Simulation summary

the PbSnO₃/K₀.₅Ag₀.₅TaO₃ interface on PbSnO₃(001) was studied in a dielectric-dependent hybrid + SOC (remark: this method failed a lab check: barrier for electrons), where its electron barrier from the first layer into the second equals 0.114 eV.
Within HSE06 + SOC, the SiGe (Ge fraction 0.625)/Si interface on Si(001) is found to have an electron barrier from the first layer into the second of -0.227 eV, a hole barrier from the first layer into the second of 0.657 eV, a calculated first layer's gap of 0.693 eV and a calculated second layer's gap of 1.123 eV.
Within HSE06 + SOC, the AlGaSb (Al fraction 0.125)/In₀.₈₁₂₅Al₀.₁₈₇₅As₀.₇₅Sb₀.₂₅ interface on GaSb(001) is found to have an electron barrier from the first layer into the second of -0.699 eV, a hole barrier from the first layer into the second of 0.416 eV, a calculated first layer's gap of 0.716 eV and a calculated second layer's gap of 0.434 eV.
Within HSE06 + SOC, the InGaSb (In fraction 0.5)/InAlSb (In fraction 0.4375) interface on In₀.₅Ga₀.₅Sb(001) is found to have an electron barrier from the first layer into the second of 0.623 eV, a hole barrier from the first layer into the second of 0.256 eV, a calculated first layer's gap of 0.241 eV and a calculated second layer's gap of 1.120 eV.